Q: What does DFT-PBEsol give for Hf₂RuSi₂ (space group P4/mbm)?
A: The C33 is 277.5 GPa, the C44 is 125.0 GPa, the Poisson's ratio νH in the Hill approximation is 0.284, the polycrystalline P-wave velocity is 5.457 km s⁻¹, the transverse sound velocity vt of the polycrystalline aggregate is 2.998 km s⁻¹ and the θD from elastic constants is 395.4 K.

Q: What does DFT-PBEsol give for La₃Zn₂ (space group I4/mmm)?
A: The C33 is 47.13 GPa, the C44 is 27.47 GPa, the Poisson's ratio νH in the Hill approximation is 0.244, the polycrystalline P-wave velocity is 3.135 km s⁻¹, the transverse sound velocity vt of the polycrystalline aggregate is 1.824 km s⁻¹ and the θD from elastic constants is 201.4 K.